Computed values

r2SCAN-D4/SMD//B3LYP-D4 predicts that the aqueous oxidation of the Si-Ge bond of Si(GeH3)(OH)2-GeH3 (a cluster model of SiGe) by HO2⁻ (2 further explicit waters, etchant at 1 mol/L, multistep oxidation) (remark: this method missed its lab check) has a G_rel of the reactant complex (RC) at 25 °C, with the infinitely separated reactants set to zero of -15.9 kJ/mol, a relative Gibbs energy of the intermediate adduct (25 °C, separated reactants taken as zero) of -16.9 kJ/mol, a TS2 free energy at 25 °C referenced to infinitely separated reactants (Ge-O bond making, Si-Ge and O-O bond breaking, H transfer) of -20.7 kJ/mol and a ΔGPC relative to isolated reactants (T = 25 °C) of -469.6 kJ/mol.
ωB97M-V/SMD//B3LYP-D4 gives aqueous-phase Sn–O bond breaking by the OH⁻ anion in tin silicate modeled by the SnF₃-OSi(OH)₃ cluster (hydrolysis reaction, 3 additional explicit waters, etchant concentration 1 mol/L) (remark: this method missed its lab check; includes the metal's uptake of water; the metal may hold too few waters; forms with a further bridge, which can be much lower, were left out) a G_rel of the reactant complex (RC) at 25 °C, with the infinitely separated reactants set to zero of -206.0 kJ/mol, a relative Gibbs free energy of the Sn–O cleavage TS at 25 °C (separated reactants = 0) of -152.9 kJ/mol and a ΔGPC relative to isolated reactants (T = 25 °C) of -193.1 kJ/mol.
PBE0-D3(BJ)/SMD//B3LYP-D4 predicts that the aqueous cleavage of the Si-H bond of Si(CH3)3-H (a cluster model of hydrogen-rich SiC or SiCO) by F⁻ (3 extra explicit H2O, [etchant] = 1 M, associative pathway) (remark: this method missed its lab check) has a G_rel of the reactant complex (RC) at 25 °C, with the infinitely separated reactants set to zero of 26.2 kJ/mol, a ΔG‡(TS1) vs. separated reactants (Si–F formation, 25 °C) of 109.3 kJ/mol, a ΔG(INT1, adduct) at 25 °C relative to separated reactants of 104.5 kJ/mol, a ΔG(isolated reactants → transition state 2) for cleavage of the Si–H bond at 25 °C of 106.0 kJ/mol, a Gibbs free energy of the second intermediate (bond cleaved, new group on the central atom) relative to the separated reactants at 25 °C of 77.9 kJ/mol and a relative Gibbs energy of the third transition state (hydrogen transfer, 25 °C, separated reactants = 0) of 90.3 kJ/mol.
ωB97M-V/C-PCM//B3LYP-D4 predicts that the aqueous cleavage of the Si-O bond of Si(CH=CH2)(CH3)2-OSiH3 (a cluster model of a silylated oxide or low-k film) by HF with H3O⁺ (3 further explicit waters, etchant at 1 mol/L, its parts already together, direct path with no adduct) (remark: this method missed its lab check) has a G_rel of the reactant complex (RC) at 25 °C, with the infinitely separated reactants set to zero of 29.9 kJ/mol, a free energy of activation for Si–F bond formation with Si–O bond cleavage and 3 hydrogen transfers at 25 °C, measured from the isolated reactants of 83.0 kJ/mol and a ΔGPC relative to isolated reactants (T = 25 °C) of 16.1 kJ/mol.
PBE0-D3(BJ)/SMD//B3LYP-D4 gives the aqueous cleavage of the Si-C bond of Si(OH)3-CH3 (a cluster model of a low-k organosilicate) by OH⁻ (no further explicit waters, etchant at 1 mol/L, associative path) (remark: this method missed its lab check; with so few waters the separated reactants lie too high, so the etchant seems too reactive) a G_rel of the reactant complex (RC) at 25 °C, with the infinitely separated reactants set to zero of -45.7 kJ/mol, a ΔG‡(TS1) vs. separated reactants (Si–O formation, 25 °C) of 16.3 kJ/mol, a relative Gibbs energy of the intermediate adduct (25 °C, separated reactants taken as zero) of -6.7 kJ/mol, a Gibbs free energy change ΔG on going from the separated reactants to the second TS (Si–C scission and hydrogen transfer) at 25 °C of 69.1 kJ/mol and a ΔGPC relative to isolated reactants (T = 25 °C) of -121.8 kJ/mol.
ωB97M-V/SMD//B3LYP-D4 gives the reaction of HF₂⁻ with Ge(OGeH₃)₃-GeH₃ in water breaking the Ge-Ge bond (cluster model of Ge under native GeOx) (3 extra explicit H2O, [etchant] = 1 M, associative pathway) (remark: this method missed its lab check) a G_rel of the reactant complex (RC) at 25 °C, with the infinitely separated reactants set to zero of 17.2 kJ/mol, a ΔG‡(TS1) vs. separated reactants (Ge–F formation, 25 °C) of 52.3 kJ/mol, a ΔG(INT1, adduct) at 25 °C relative to separated reactants of 30.2 kJ/mol, a Gibbs free energy of the second intermediate (bond cleaved, new group on the central atom) relative to the separated reactants at 25 °C of 126.4 kJ/mol, a relative Gibbs energy of the third transition state (hydrogen transfer, 25 °C, separated reactants = 0) of 127.7 kJ/mol and a ΔGPC relative to isolated reactants (T = 25 °C) of -11.5 kJ/mol.
ωB97M-V/C-PCM//B3LYP-D4 predicts that In(OH)₂(H₂O)–AsH₂ + H₃O⁺(aq) (In–As acid hydrolysis, InAs cluster model) (no extra explicit waters, [etchant] = 1 mol/L, by hydrolysis) (remark: this method missed its lab check; includes the metal's uptake of water; the metal may hold too few waters; with so few waters the separated reactants lie too high, so the etchant seems too reactive) has a G_rel of the reactant complex (RC) at 25 °C, with the infinitely separated reactants set to zero of -121.1 kJ/mol, a ΔG‡(TS1) vs. separated reactants, 2 H transfers, 25 °C of 23.5 kJ/mol, a Gibbs free energy of the intermediate (bond intact, no new ligand other than water on the metal) relative to the separated reactants at 25 °C of -44.6 kJ/mol, a ΔG(isolated reactants → transition state 2) for cleavage of the In–As bond at 25 °C of -2.8 kJ/mol and a ΔGPC relative to isolated reactants (T = 25 °C) of -5.6 kJ/mol.
PBE0-D3(BJ)/SMD//B3LYP-D4 gives aqueous-phase scission of the tin–oxygen bond in Sn(OH)₃-OSn(OH)₃ (a molecular model for SnO₂) by the HF₂⁻ ion (4 additional explicit water molecules, 1 M etchant, pathway in which the metal first binds the incoming group) (remark: this method missed its lab check; includes the metal's uptake of water; the metal may hold too few waters; forms with a further bridge, which can be much lower, were left out) a G_rel of the reactant complex (RC) at 25 °C, with the infinitely separated reactants set to zero of -80.8 kJ/mol, an activation free energy ΔG‡ from the isolated reactants to TS1 at 25 °C (H transfer with formation of the Sn-F bond) of -59.2 kJ/mol, a free-energy difference at 25 °C (first intermediate, with the bond intact and a non-water entering group attached to the metal, minus separated reactants) of -116.3 kJ/mol, a Gibbs free energy of TS2 (Sn–F bond formation with H transfer) relative to the separated reactants at 25 °C of -77.1 kJ/mol, a ΔG(separated reactants → Int2) at 25 °C, with the bond still intact and a new ligand other than water on the metal of -132.4 kJ/mol and a Gibbs free energy of TS3 (Sn-O bond cleavage) relative to the separated reactants at 25 °C of -82.9 kJ/mol.
r2SCAN-D4/SMD//B3LYP-D4 gives the aqueous cleavage of the In-N bond of In(OH)2(H2O)-NH2 (a cluster model of InN) by HCl (3 further explicit waters, etchant at 1 mol/L, its parts already together, a path on which the metal first binds the new group) (remark: this method missed its lab check; includes the metal's uptake of water; the metal may hold too few waters) a G_rel of the reactant complex (RC) at 25 °C, with the infinitely separated reactants set to zero of -61.9 kJ/mol, a ΔG‡(TS1) vs. separated reactants (In–Cl formation, 25 °C) of -43.2 kJ/mol, a Gibbs free energy of the intermediate (bond intact, new non-water ligand on the metal) relative to the separated reactants at 25 °C of -84.2 kJ/mol, a ΔG(isolated reactants → transition state 2) for cleavage of the In–N bond at 25 °C of -32.5 kJ/mol and a ΔGPC relative to isolated reactants (T = 25 °C) of -61.8 kJ/mol.
ωB97M-V/SMD//B3LYP-D4 predicts that the cleavage of the Ge–Si bond by HF in water for the Ge(SiH₃)(OH)₂-SiH₃ cluster model of SiGe (1 extra explicit H2O, etchant concentration 1 mol/L, direct, adduct-free) (remark: this method missed its lab check) has a G_rel of the reactant complex (RC) at 25 °C, with the infinitely separated reactants set to zero of 17.8 kJ/mol, an activation free energy with respect to the isolated reactants at 25 °C (Ge–Si scission with Ge–F formation and H transfer) of 192.2 kJ/mol and a ΔGPC relative to isolated reactants (T = 25 °C) of -27.6 kJ/mol.
PBE0-D3(BJ)/SMD//B3LYP-D4 gives the aqueous cleavage of the In-O bond of InCl2(H2O)-OIn(OH)2(H2O) (a cluster model of In2O3) by water (3 further explicit waters, in pure water, hydrolysis) (remark: this method missed its lab check; includes the metal's uptake of water; the metal may hold too few waters; forms with a further bridge, which can be much lower, were left out) a G_rel of the reactant complex (RC) at 25 °C, with the infinitely separated reactants set to zero of -38.5 kJ/mol, a relative Gibbs free energy of the In–O cleavage TS at 25 °C (separated reactants = 0) of 1.2 kJ/mol and a ΔGPC relative to isolated reactants (T = 25 °C) of -15.2 kJ/mol.
ωB97M-V/C-PCM//B3LYP-D4 predicts that the aqueous oxidation of the Si-B bond of SiH2(OH)-BH3⁻ (a cluster model of boron-doped silicon) by H2O2 with HF (3 extra waters included explicitly, relative to the preassociated etchant at 1 M, single-step oxidation path) (remark: this method missed its lab check) has a G_rel of the reactant complex (RC) at 25 °C, with the infinitely separated reactants set to zero of 8.4 kJ/mol and a ΔGPC relative to isolated reactants (T = 25 °C) of -482.3 kJ/mol.